Zn3SiGe2C3S3 [P31c] by DFT-LDA (remark: doubtful: it includes the strain energy of another functional's geometry) => energy relative to the P31m order with 67% unlike pairs 1.981 meV/atom